Simulation summary

Crystal	Symmetry	System	Method	DOS within ~0.4 eV of EF [states/eV per atom]
Pd7SnP2Te2	I4/mmm	-	DFT (r2SCAN)	0.380
Hf3IrAl3Si2	No. 157	Si-site Ge, 1 out of 6	HSE12s	0.470
NbRuAl2	No. 123	Al-site Cd, 25% Cd doping	LAK	0.609
Pd2AuZn3	No. 123	-	DFT (r2SCAN)	0.287